First-principles data

## lone Mo adatom on the Pd-alloyed Cu(100) surface, with Pd in 25% of top-layer sites
RPBE results
remark: the same calculation in r2SCAN+rVV10 missed its lab check on metal adatoms; the added element's arrangement is assumed
adatom binding energy relative to the free atom (negative = bound): -2.263 eV